When Mo(acac)3 → Mo(acac)2 + acac (reactant and products adsorbed on Mo(110)) (acac: acetylacetonate) is calculated with harmonic transition-state theory on RPBE//rev-vdW-DF2 (remark: the barrier may be too low, as DFT didn't follow the whole path; an earlier saddle may be higher), the log10 of the rate constant of the forward reaction in s⁻¹ at 200 °C is -3.8, the log10 of the rate constant of the forward reaction in s⁻¹ at 300 °C is -0.8, the log10 of the rate constant of the forward reaction in s⁻¹ at 400 °C is 1.3, the log10 of the backward rate constant in site⁻¹ s⁻¹ at 300 °C and unit coverages is -5.7 and the log10 of the reaction probability per incident gas molecule at 300 °C is -6.2.
We ran HSE06 ΔSCF on r²SCAN geometries on Va_In in InGaZnO4 (space group P2/m) (Ga and Zn ordered in rows, charge -3, on the In site with 6 O at 2.15 to 2.21 Å, atom: Zn with 5 O at 1.88 to 2.39 Å, 3.5 Å from the defect) (remark: such values missed their lab check, which had only other elements) and found that its Zn 2p core-level shift relative to the perfect crystal is -0.93 eV.
We ran HSE06 hybrid DFT on missing oxygen atom in amorphous In-Ga-Zn oxide with In, Ga and Zn in the atomic ratio 3:1:1 (168-atom cell, configuration 5, Fermi energy at the conduction band edge, ½O2 reference) (remark: a learned potential made the glass; not checked against measurements) and found that its formation energy of the energetically most favourable site, charge +2 is 2.15 eV and its formation energy of the energetically most favourable site, charge 0 is 2.39 eV.
When Co substitutional at the Mo site of freestanding single-layer 2H-MoTe2 is calculated with dielectric-dependent range-separated hybrid r²SCAN, the stable charge state at midgap Fermi level is 0.00 e, the most positive stable charge state is 1 e and the most negative thermodynamically stable charge is -1 e.
We ran r²SCAN ΔSCF on r²SCAN+rVV10 geometries on a C atom (bonded to H, O and 2 C; one of 4 alike) of intact adsorbed Hf(OiPr)4 on β-Si3N4(0001) with 6.0 NH2 and 6.0 NH per nm² (coverage 0.67 per nm²) (remark: its lab check passed, but had no case like this) and found that its C 1s XPS peak position on a binding-energy scale zeroed at the adsorbate-free surface's vacuum level and calibrated with one measured line is 290.48 eV.
We ran HSE06 on r²SCAN geometries on a Ga atom (bonded to 4 O; 3.37 Å from the defect) at an O vacancy holding one H (charge +1; as H on metal; the missing O was bonded to 1 In, 1 Ga and 1 Zn; nearest metals Ga at 2.0 Å, Zn at 2.3 Å, In at 2.7 Å, Zn at 3.3 Å and Zn at 3.5 Å) in amorphous mixed oxide of indium, gallium and zinc in the atomic proportions 1:3:6 (remark: such values missed their lab check; a learned potential made the glass; includes a lasting rearrangement of the glass) and found that its ⁷¹Ga quadrupole coupling constant (C_Q) is 10.6 MHz.
We ran optB88-vdW//rev-vdW-DF2 on the reaction Ru(cymene)(chd)(g) + 7 HCOOH(g) → Ru(s) + 14 CO(g) + 9 CH4(g) (chd: 1,3-cyclohexadiene, cymene: p-cymene) (remark: this method missed its lab check, putting depositions too far uphill) and found that its ΔE_el for the reaction is 7.67 eV, its reaction free energy ΔG(T = 200 °C, p_i = 1 bar for each gas) is -4.66 eV, its reaction free energy ΔG(T = 300 °C, p_i = 1 bar for each gas) is -6.94 eV and its reaction free energy ΔG(T = 400 °C, p_i = 1 bar for each gas) is -9.19 eV.
When an O atom (bonded to 2 In, 1 Ga and 1 Zn; 3.92 Å from the defect) at interstitial H (charge -1; as H on metal; nearest metals Zn at 1.7 Å, Zn at 1.7 Å, In at 2.8 Å, Ga at 3.0 Å and Zn at 3.4 Å) in amorphous In-Ga-Zn oxide (In:Ga:Zn = 1:1:4) is calculated with HSE06 on r²SCAN geometries (remark: such values missed their lab check; a learned potential made the glass; usually not the lowest form at this charge), the oxygen-17 quadrupolar coupling C_Q is 4.26 MHz.
When the Σ67 (972)[-111] symmetric tilt grain boundary in fcc Cu is calculated with r2SCAN meta-GGA, the d_min(Cu-Cu) is 2.25 Å.
When the gas-phase dissociative electron attachment e⁻ + Zn(OSiMe3)2 → Zn(OSiMe3) + OSiMe3⁻ is calculated with B2GP-PLYP-D3(BJ)//ωB97X-D3(BJ) (remark: not checked against measurements), the thermochemical threshold at 0 K is 1.55 eV.
When the reaction Co(CH2CHCH)(CO)3* → Co(CO)3* + CH2CHCH* on Si-terminated CoSi2(111) is calculated with r²SCAN+rVV10//rev-vdW-DF2 (remark: the same calculation in rev-vdW-DF2 missed its lab check; further bonds break past the saddle), the activation energy from the adsorbed reactant is 0.44 eV.
We ran r2SCAN meta-GGA on a free-standing 1.25 nm diameter [100] nanowire of NbAs (space group I41md) (24 atoms per repeat, as Nb12As12) (remark: partly reconstructed from the ideal cut; magnetic here, unlike the bulk, perhaps spuriously; functionals differ widely on its moments; its moments gain little, and may vanish with more k-points) and found that its max. site magnetic moment is 0.33 Bohr magnetons, its algebraically smallest magnetic moment on any atom (largest moment defined as positive) is -0.06 Bohr magnetons and its summed site magnetic moments Σm_i per 24-atom cell is 0.62 Bohr magnetons.
When a single Cu adatom on one layer of pseudomorphic Ta on W(110) is calculated with r²SCAN+rVV10 (remark: this method missed its lab check on metal adatoms; the added element's arrangement is assumed), the adsorption energy relative to the free atom (negative = bound) is -3.984 eV.
We ran PBE0-D3(BJ)//ωB97X-D3(BJ) on the gas-phase ligand exchange Pt(CH3)3Cp + AlH3 → PtH(CH3)3 + AlH2Cp (remark: not checked against measurements; one step's saddle wasn't found in DFT) and found that its relative enthalpy ΔH of the singlet TS in step 1 of 2 at 298 K (separated reactants as zero) is -2.1 kJ mol⁻¹.
When an O atom (bonded to 1 In and 3 Zn; 3.20 Å from the defect) at interstitial H (charge -1; as H on metal; nearest metals Zn at 1.6 Å, Zn at 1.7 Å, Zn at 2.4 Å, Zn at 2.6 Å and Zn at 3.1 Å) in amorphous indium-zinc oxide (1:5 In:Zn) is calculated with LAK on r²SCAN geometries (remark: such values missed their lab check; a learned potential made the glass; usually not the lowest form at this charge), the oxygen-17 quadrupolar coupling C_Q is -2.19 MHz.
We ran HSE06+rVV10 on r²SCAN+rVV10 geometries on single Ru atom on freestanding 1H-MoS2 monolayer with two adjacent S vacancies in the top S layer (remark: not checked against measurements; from below, a trap on the path costs more to leave) and found that its E_a for penetration of the sheet from above, from the landing site is 3.26 eV and its penetration barrier from below, relative to the landing site is 1.23 eV.
When an O vacancy holding one H (charge 0; as H on metal; the missing O was bonded to 3 Ga; nearest metals Ga at 1.7 Å, Ga at 1.8 Å, Ga at 1.9 Å, Ga at 3.3 Å and Ga at 3.3 Å) in Ga2O3 in the amorphous phase is calculated with LAK on r²SCAN geometries (remark: not checked against measurements; a learned potential made the glass; this form is never the stable one in HSE06), the standard deviation σ of the entire In, Ga and H hyperfine pattern in ESR is 120.8 mT, the standard deviation σ of the entire In, Ga and H hyperfine pattern in ESR after removing the nucleus with the largest contribution is 24.3 mT and the unpaired-spin participation ratio relative to the cell size (about 180 atoms) is 0.031.
When an unsupported monoclinic θ-Al2O3(100) film (C2/m, 6 cation layers) (indices based on a 11.8 × 2.9 × 5.6 Å unit cell, 2×1 supercell, coverage of 2 HCl per 33 Å² on each side) is calculated with r²SCAN+rVV10 (remark: not checked against measurements), the mean nearest-neighbor cation–anion distance in cation layer 1 from the surface (two-face average) is 1.857 Å, the mean nearest-neighbor cation–anion distance in cation layer 2 from the surface (two-face average) is 1.850 Å and the mean nearest-neighbor cation–anion distance in cation layer 3 from the surface (two-face average) is 1.850 Å.
We ran ωB97M-V//ωB97X-D3(BJ) on the exchange reaction BCl3(g) + AlH(CH3)2(g) → BHCl2(g) + Al(CH3)2Cl(g) (remark: not checked against measurements) and found that its relative enthalpy ΔH of the singlet TS in step 2 of 2 at 298 K (separated reactants as zero) is -111.1 kJ mol⁻¹.
When S trapped at a vacancy of Co in CoAl (space group Pm-3m) is calculated with PBEsol on rescaled r²SCAN geometries (remark: not checked against measurements; run without spin, though r2SCAN would give the crystal moments; the small cell strains the interstitial, raising its energy), the base-10 logarithm of the number of vacancies per host atom needed to bind half of the sulfur atoms at 100 °C is -46.4, the base-10 logarithm of the number of vacancies per host atom needed to bind half of the sulfur atoms at 400 °C is -25.8 and the base-10 logarithm of the number of vacancies per host atom needed to bind half of the sulfur atoms at 800 °C is -16.4.
When the etch step (*Ge)(*GeH)(*Si)SiH + H2O2(g) → (*Ge)(*GeH)SiH(OH) + *Si(OH) (H2O2 breaking the Si-Si back bond) on (100)-oriented Si0.5Ge0.5 with a 2×1 surface whose dimer atoms each carry one H (reacting Si initially bonded to H (1.49 Å), Si (2.36 Å), Ge (2.40 Å) and Ge (2.45 Å), breaking the 2.36 Å bond, cell area 1.22 nm²) is calculated with r²SCAN+rVV10 (remark: its k-points omit Γ, so the gap may be too wide; one random arrangement of the alloy), the pre-reaction highest occupied energy level of the slab with respect to vacuum is -5.06 eV, the pre-reaction lowest unoccupied energy level of the slab with respect to vacuum is -3.38 eV, the E_HOMO − E_vac of the slab (after the step, any gaseous product desorbed) is -4.82 eV and the lowest unoccupied energy level of the slab relative to vacuum after the reaction step and removal of any gaseous product is -3.05 eV.
We ran transition-state theory on ωB97M-V//r²SCAN+rVV10 with a CCSD(T) cluster correction on the reaction SiH2* → Si* + H2(g) (elimination from an adsorbed fragment; the group's H leaves with one of its own H atoms) bridging neighbouring atoms of two dimers in one row (Si and Si) on H-terminated Si(001)-(2×1) except at the reaction site (surface cell area 2.36 nm²) (remark: not checked against measurements) and found that its log10 of the rate constant in s⁻¹ at 400 °C is -1.8, its log10 of the rate constant in s⁻¹ at 600 °C is 1.7, its log10 of the rate constant in s⁻¹ at 800 °C is 4.0 and its log10 of the rate constant in s⁻¹ at 1000 °C is 5.5.
We ran r²SCAN+rVV10 on an I atom (in HfI3; bonded to Hf, and to Ir of the surface; one of 3 alike) of reacted HfI4 (split into HfI3 (on Ir) and I (on Ir)) on pristine Ir(111) (surface coverage 0.98 nm⁻²) (remark: other products may be lower) and found that its I–Hf bond length is 2.92 Å, its r(I_ads–Ir_surf) is 2.78 Å and its vertical distance above the highest heavy atom of the adsorbate-free surface is 2.8 Å.
When a Zn atom (bonded to 4 O; 3.97 Å from the defect) at interstitial H (charge +1; as a hydroxyl; nearest metals Zn at 2.4 Å, Zn at 2.6 Å, Zn at 2.6 Å, In at 2.7 Å and Zn at 2.8 Å) in amorphous indium-zinc oxide (1:2 In:Zn) is calculated with r2SCAN meta-GGA (remark: not checked against measurements; a learned potential made the glass; without the cell's charged background, about 0.2 eV higher per unit of positive charge; with the core hole its sign may differ), the initial-state contribution to the Zn 1s binding energy shift from the average over Zn atoms in the defect-free film is 0.10 eV and the initial-state Zn 1s core-level binding energy shift relative to the same atom in the defect-free structure is 0.15 eV.
We ran r²SCAN+rVV10 on one HCl molecule in densified non-crystalline SiO2 (lowest-energy interstitial site of one cell, centre 2.9 Å from the nearest pristine host atom, shortest contact with the host H···O 2.03 Å) (remark: not checked against measurements; the glass is a bond-switching model; for the intact gas, which may also react with the glass) and found that its energy of solution from the gas phase (negative if energetically favourable) is -0.44 eV and its ZPE correction to the solution energy is 0.05 eV.
When pyrrole adsorbed on bare Cu2O(111) (adsorbed as the whole molecule, 0.81 per square nanometre) is calculated with RPBE-D3//r²SCAN+rVV10 (remark: the surface is metastable, as it has a lower form), the E_ad (negative values indicate attraction to the surface) is -1.65 eV.
When an unsupported 8-cation-layer (101) slab cleaved from ferroelectric o-ZrO2 (Pca21) (P ∥ c, 3 NH3(ads) per face, 37 Å² cell) is calculated with r²SCAN+rVV10 (remark: not checked against measurements; it may have no barrier to the lower form; sensitive to the arrangement of H; only metastable; the k-mesh can miss a band edge), the electron affinity of the P+ face measured from the bulk E_C is -0.19 eV and the χ (bulk CBM, P⁻ surface) is 1.68 eV.
We ran PBE0-D3(BJ)//ωB97X-D3(BJ) on the gas-phase dissociative ionization e⁻ + GaCl3(SMe2) → GaCl2(SMe2) + Cl⁺ + 2 e⁻ (remark: not checked against measurements) and found that its thermochemical threshold at 0 K is 17.31 eV.
We ran PBEsol Born charges on the cell's unreacted C-H bonds (36, held in place) around the step SiH2(g) + H* → SiH3* (at a surface Si atom at a step's edge; with very narrow terraces) on H-terminated 4H-SiC(000-1) with bilayer steps (2.6 nm² supercell) (remark: not checked against measurements; the product may have lower forms; rough, from few k-points) and found that its summed IR stretch intensity (after the step, E ⊥ surface) is 13 km/mol.
When Zr_Co in CoSi (space group P213) is calculated with PBEsol + defect scattering theory (remark: not checked against measurements; only the initial slope, as a whole at.% may add far less; may not be converged with the cell's size; it's magnetic in only some functionals), the Δρ_0/c in the dilute limit is 2830 μΩ cm per at.%.
We ran PBE0-D3(BJ)//ωB97X-D3(BJ) on the gas-phase reaction between CuCl and SiF2 yielding the insertion product Cu(SiClF2) (remark: the same calculation in ωB97M-V missed its lab check on transition metals' reaction enthalpies) and found that its enthalpy of reaction at 298 K is -190.6 kJ mol⁻¹.
When Si-O bond breaking by H2O in the water-solvated SiF3-OSi(OH)2F cluster model of SiO2 (associative route in pure H₂O, 3 explicit waters in addition to the reactants) is calculated with PBE0-D3(BJ)/SMD//B3LYP-D4 (remark: this method missed its lab check; in ωB97M-V/SMD it lies below a neighboring minimum, so is no barrier from that side), the ΔG(TS3, H transfer) vs. separated reactants at 25 °C is 18.2 kJ mol⁻¹.